First-principles data

Within r2SCAN+rVV10, BaLaAuSe3 (Cmcm) is found to have an energy above hull of 9 meV/atom, a cohesive energy of 4.87 eV/atom, a density of 6.97 g/cm³ and a formation energy with spin-orbit coupling of -1.808 eV/atom.

Zr₆Co₅Cu (Immm) was studied in r2SCAN meta-GGA, where its resistivity times mean free path along worst axis equals 14.8 ×10⁻¹⁶ Ω m² and its spin polarisation of current equals 59 %.

ScFe₂Si₂ (Pbcm) was studied in r2SCAN meta-GGA, where its shear modulus equals 114 GPa, its Young's modulus equals 272 GPa, its Poisson ratio equals 0.19, its density equals 5.37 g/cm³, its hydrostatic bulk modulus equals 146 GPa and its universal anisotropy index equals 0.25.

Within r2SCAN meta-GGA, TaIr₄Al₅ (P4/mmm) is found to have a permittivity at 633 nm (ε1) of -1.6 and a permittivity at 633 nm (ε2) of 20.

Sc₅Si₂Bi₂ (Cmce) was studied in r2SCAN meta-GGA, where its reflectance (450 nm) equals 41 %, its reflectance (550 nm) equals 43 %, its reflectance (633 nm) equals 46 % and its reflectance (650 nm) equals 47 %.

Within r2SCAN meta-GGA, VFe₂Co (F4̄3m) is found to have an energy of formation of -0.10 eV/atom.

ZrV₄Ru₅ (P4/mmm) was studied in r2SCAN meta-GGA, where its bulk modulus equals 231 GPa.

Within r2SCAN meta-GGA, NaCuGa2Se4 (I-4) is found to have a field gradient Vzz (Na) of 0.43 ×10²¹ V/m², a field gradient's asymmetry (Na) of 0.00, a quadrupole coupling size (Na) of 1.09 MHz, a highest NQR line (Na) of 0.544 MHz, a field gradient Vzz (Cu) of 3.05 ×10²¹ V/m² and a field gradient's asymmetry (Cu) of 0.00.